Calculated properties

At the r2SCAN with HSE06 band edges level, S on As's site in CuAu-ordered GaAlAs2 [P-4m2] (an ordered alloy, in the growth that favours it most, with chemical potentials relative to the elements of -1.84 eV for S and -0.9 eV for As) (remark: not checked against measurements) shows an energy of formation for net charge +1 with the electron chemical potential at the VBM of -0.33 eV, an energy of formation for net charge -1 with the electron chemical potential at the VBM of 3.48 eV and an E_form (E_F at midgap) of 0.59 eV.
At the r2SCAN+rVV10 with HSE06 band edges + a hydrogenic model with r2SCAN's band mass level, interstitial Al in 2H-MoS2 [P63/mmc] (in the growth that favours it most, with chemical potentials relative to the elements of -1.21 eV for Al) (remark: a lower state may be missing; not checked against measurements) shows an energy of formation for net charge 0 with the electron chemical potential at the VBM of 3.08 eV.
According to r2SCAN with HSE06 band edges, lithium-site yttrium (YLi) in ferroelectric LiTaO3 [R3c] (in the growth that favours it most, with chemical potentials relative to the elements of -3.74 eV for Y and -1.49 eV for Li) (remark: not checked against measurements) has an energy of formation for net charge +2 with the electron chemical potential at the VBM of -7.41 eV and an E_form (E_F at midgap) of -1.97 eV.
At the r2SCAN with HSE06 band edges level, Al on Ge's site in rutile GeO2 [P42/mnm] (in the growth that favours it most, with chemical potentials relative to the elements of -6.67 eV for Al and -3.25 eV for Ge) (remark: not checked against measurements) shows an energy of formation for net charge +1 with the electron chemical potential at the VBM of 2.56 eV, an energy of formation for net charge -1 with the electron chemical potential at the VBM of 2.29 eV and an E_form (E_F at midgap) of 0.41 eV.